Calculated properties

P4mm KNbO₃(001) slab between two SrO-terminated SrNbO₃(001) electrodes held at the same potential, 17 cation planes thick, ending in NbO2, cubic perovskite SrNbO3 strained to fit the film, abrupt single-domain model, at the interface that the polarization points toward; r2SCAN+rVV10 (remark: not checked against measurements); area-normalised count of contacts from film niobium to electrode oxygen: 6.3 per nm²; shortest contact distance between film Nb and electrode O atoms: 2.16 Å; mean contact distance between the film's niobium and the electrode's oxygen atoms: 2.16 Å; area-normalised count of contacts from film oxygen to electrode strontium: 25.4 per nm²; shortest contact distance between film O and electrode Sr atoms: 2.65 Å; mean contact distance between the film's oxygen and the electrode's strontium atoms: 2.65 Å